DFT results

Within r²SCAN+U, Sr4MnFe3O12 in Im-3m is found to have a reflectance trough wavelength of 580 nm and a dip reflectivity R_dip of 19 %.
Fe4Pd15Zn intermetallic in P4/mmm, no. 123 was studied in DFT-r2SCAN, where its ħω_p equals 5.02 eV, its root-mean-square Fermi velocity equals 4.80 ×10⁵ m/s, its interconnect figure of merit ρλ equals 12.6 ×10⁻¹⁶ Ω m², its smallest principal plasma frequency equals 4.90 eV, its max. plasma freq. equals 5.08 eV and its resistivity–mean free path product along the best axis equals 11.8 ×10⁻¹⁶ Ω m².
Within r²SCAN+rVV10, PbTe in Cmcm is found to have a crystal density of 8.23 g cm⁻³. Measurements on PbTe (Fm-3m) find a density of 8.16 g/cm³ (300 K).
antiperovskite Nd3InN in Pm-3m, no. 221 was studied in DFT-r2SCAN, where its E_form equals -1.0 eV atom⁻¹.
Within DFT-r2SCAN, B2 YAu is found to have a ħω_p of 5.60 eV, a root-mean-square Fermi velocity of 7.38 ×10⁵ m/s and an interconnect figure of merit ρλ of 12.0 ×10⁻¹⁶ Ω m².
Within r²SCAN+rVV10, Bi3Se2S2 in C2/m, no. 12 is found to have a centroid of the occupied S 3p PDOS (E_F = 0) of -3.86 eV.
Within DFT-r2SCAN, Sc2Mg3Cu4 intermetallic in P-3m1, no. 164 is found to have a Fermi-level DOS projected onto Sc 3d orbitals (per eV per Sc atom) of 1.25 and a Fermi-level DOS projected onto Cu 3d orbitals (per eV per Cu atom) of 0.10.
Within DFT-HSE06, C3H5N7O7 in Pc, no. 7 is found to have a calculated direct band gap of 3.64 eV and a calculated band gap with SOC of 3.63 eV.
NaAlVF6 (sodium aluminum vanadium fluoride) in P-31c, no. 163 was studied in r²SCAN+U shifted to the HSE06 gap, where its direct absorption onset at α = 1 μm⁻¹ equals 5.99 eV, its calculated energy difference ΔE (absorption onset minus band gap) equals 1.68 eV, its direct absorption onset at α = 10 μm⁻¹ equals 9.83 eV, its direct-transition absorption coefficient α(589 nm) equals 0.00 per μm and its ideal solar conversion efficiency of a 0.5 micron thick PV cell without phonon-assisted absorption equals 0.0 %.
Within r²SCAN+rVV10, MnHfSe4 (manganese hafnium selenide) in P2/m, no. 10 is found to have a magnitude of the spin contribution to the manganese magnetic moment in the presence of SOC of 3.28 μ_B.
Rh2GeSb in P21/m, no. 11 was studied in DFT-r2SCAN, where its B_0 equals 161 GPa.
La2Cu4Zn3Ga intermetallic in P-4m2, no. 115 was studied in DFT-r2SCAN, where its closest Cu–Zn contact distance equals 2.44 Å, its closest Cu–Ga contact distance equals 2.49 Å and its closest La–Cu contact distance equals 3.19 Å.
Mn2Al intermetallic in Cmcm, no. 63 was studied in DFT-r2SCAN, where its J_s equals 0.11 T and its spin polarization at the Fermi level equals 29 %.
Within DFT-r2SCAN, Mg5CdO6 (magnesium cadmium oxide) in C2/m, no. 12 is found to have a shear modulus of 108 GPa, an elastic modulus (E) of 265 GPa, a Poisson's ratio σ of 0.23, a crystal density of 4.56 g cm⁻³, a bulk modulus (K) of 161 GPa and an A^U of 0.16.
Within DFT-r2SCAN, Gd3CuGeS7 in P63, no. 173 is found to have an average QTAIM atomic volume of Gd of 16.6 Å³, an average QTAIM atomic volume of Cu of 12.9 Å³, an average QTAIM atomic volume of Ge of 11.8 Å³ and an average QTAIM atomic volume of S of 25.1 Å³.
YZnGa intermetallic in P63/mmc, no. 194 was studied in DFT-r2SCAN, where its ħω_p equals 3.79 eV, its root-mean-square Fermi velocity equals 5.48 ×10⁵ m/s, its interconnect figure of merit ρλ equals 21.3 ×10⁻¹⁶ Ω m², its smallest principal plasma frequency equals 2.51 eV, its max. plasma freq. equals 4.29 eV and its resistivity–mean free path product along the best axis equals 17.9 ×10⁻¹⁶ Ω m².
MnAlO3 in P-1 was studied in r²SCAN+U, where its m_e* (DOS) equals 13 m_e, its effective density of states in the conduction band at room temperature equals 1.2e+21 cm^-3, its CB1–CB2 separation within the CBM spin channel equals 1.78 eV, its hole effective mass equals 3.3 m_e, its hole density-of-states effective mass equals 4.2 m_e and its VB effective density of states at room temperature equals 2.1e+20 cm^-3.
Within DFT-r2SCAN, Sr6CaMg5 intermetallic in Cmmm, no. 65 is found to have a bare intraband plasma frequency ħω_p of 2.87 eV, a smallest eigenvalue of the unscreened plasma frequency tensor of 2.67 eV, a first (lowest) plasmon energy of 8.04 eV, a −ε_1/ε_2 at 633 nm of 0.70, a percentage of solar radiation absorbed by an opaque slab of 33 % and a daylight transmittance of a 10 nm film of 47 %.
Zr2CrPd intermetallic in P4/mmm, no. 123 was studied in DFT-r2SCAN, where its bare intraband plasma frequency ħω_p equals 4.67 eV, its first (lowest) plasmon energy equals 12.81 eV, its −ε_1/ε_2 at 633 nm equals 0.02, its percentage of solar radiation absorbed by an opaque slab equals 41 %, its daylight transmittance of a 10 nm film equals 22 % and its hyperbolic window width equals 0.00 eV.
Within DFT-r2SCAN, YPaS3 (yttrium protactinium sulfide) in Pnma, no. 62 is found to have a magnitude of the spin contribution to the protactinium magnetic moment in the presence of SOC of 0.85 μ_B.
Within r²SCAN shifted to the HSE06 gap, TlRh(SO4)2 in C2/m, no. 12 is found to have a direct absorption onset at α = 1 μm⁻¹ of 3.81 eV, a calculated energy difference ΔE (absorption onset minus band gap) of 0.51 eV, a direct absorption onset at α = 10 μm⁻¹ of 5.02 eV, a direct-transition absorption coefficient α(589 nm) of 0.00 per μm and an ideal solar conversion efficiency of a 0.5 micron thick PV cell without phonon-assisted absorption of 0.6 %.
Li4RhNbO6 (lithium rhodium niobium oxide) in C2, no. 5 was studied in DFT-r2SCAN, where its average QTAIM atomic volume of Li equals 2.9 Å³, its average QTAIM atomic volume of Rh equals 11.6 Å³, its average QTAIM atomic volume of Nb equals 8.7 Å³ and its average QTAIM atomic volume of O equals 12.8 Å³.
Within DFT-r2SCAN, CaPt2O6 (calcium platinum oxide) in P-31m, no. 162 is found to have a principal EFG component V_zz at the Ca site of -0.95 ×10²¹ V/m², a η of the EFG at Ca of 0.00, a magnitude of e²qQ/h at the Ca site of 0.939 MHz, a highest NQR transition frequency for Ca of 0.201 MHz, a principal EFG component V_zz at the O site of -10.0 ×10²¹ V/m² and a η of the EFG at O of 0.67.
Within r²SCAN+rVV10, NH4W(N2H5)S4 in Pnma, no. 62 is found to have a sulfur 3p occupation number per atom of 4.6 and a DOS-weighted average of E − E_VBM over occupied S 3p states of -1.93 eV.
Sr2Au3Al4Sb in P-4m2 was studied in DFT-r2SCAN, where its reflectance trough wavelength equals 600 nm and its dip reflectivity R_dip equals 46 %.
ScZrV2Sb2 (scandium zirconium vanadium antimonide) in I4mm, no. 107 was studied in DFT-r2SCAN, where its Fermi-level DOS projected onto Sc 3d orbitals (per eV per Sc atom) equals 0.45, its Fermi-level DOS projected onto Zr 4d orbitals (per eV per Zr atom) equals 0.66, its Fermi-level DOS projected onto V 3d orbitals (per eV per V atom) equals 0.55, its Fermi-level DOS projected onto Sb 5s orbitals (per eV per Sb atom) equals 0.007 and its Fermi-level DOS projected onto Sb 5p orbitals (per eV per Sb atom) equals 0.065.
LiSmS2 (lithium samarium sulfide) in R-3m, no. 166 was studied in DFT-r2SCAN, where its average QTAIM atomic volume of Li equals 4.0 Å³, its average QTAIM atomic volume of Sm equals 17.4 Å³ and its average QTAIM atomic volume of S equals 32.2 Å³.
Within DFT-HSE06, BaZr3O4F6 in Fm-3m, no. 225 is found to have a calculated direct band gap of 6.24 eV and a calculated band gap with SOC of 6.17 eV.
Within DFT-r2SCAN, RaNb5O8 (radium niobium oxide) in P4/m, no. 83 is found to have a ħω_p of 2.27 eV, a root-mean-square Fermi velocity of 4.35 ×10⁵ m/s, an interconnect figure of merit ρλ of 42.9 ×10⁻¹⁶ Ω m², a smallest principal plasma frequency of 2.03 eV, a max. plasma freq. of 2.69 eV and a resistivity–mean free path product along the best axis of 36.3 ×10⁻¹⁶ Ω m².
MgFeW2N4 in P21/m was studied in DFT-r2SCAN, where its principal EFG component V_zz at the Mg site equals -1.21 ×10²¹ V/m², its η of the EFG at Mg equals 0.01, its magnitude of e²qQ/h at the Mg site equals 5.83 MHz, its highest NQR transition frequency for Mg equals 1.75 MHz, its principal EFG component V_zz at the Fe site equals 3.46 ×10²¹ V/m² and its η of the EFG at Fe equals 0.02.
Within r²SCAN+U, FrCrF5 (francium chromium fluoride) in Pnma, no. 62 is found to have a mean Bader charge on francium atoms of 0.98 e, a mean Bader charge on chromium atoms of 2.32 e and a mean Bader charge on fluorine atoms of -0.66 e.
Sr2MgIn3 in Cm was studied in DFT-r2SCAN, where its elastic constant C46 equals 7.2 GPa.